We ran DFT-r2SCAN on cleavage fracture on a (100) plane decorated with W_Mo substitutional defects in molybdenum (Mo) [Im-3m] (2.52 W atoms/nm² (1 per 4 primitive surface cells), charge-neutral supercell, cleaved between atomic layers 1.58 Å apart) (remark: r2SCAN probably overstates the clean faces' magnetism) and found that its rigid-body separation energy E_sep at a crack opening of 0.25 Å is 0.433 J m-2, its rigid-body separation energy E_sep at a crack opening of 0.45 Å is 1.190 J m-2, its rigid-body separation energy E_sep at a crack opening of 0.65 Å is 2.064 J m-2, its rigid-body separation energy E_sep at a crack opening of 0.9 Å is 3.148 J m-2, its rigid-body separation energy E_sep at a crack opening of 1.4 Å is 4.937 J m-2 and its rigid-body separation energy E_sep at a crack opening of 2.2 Å is 6.594 J m-2.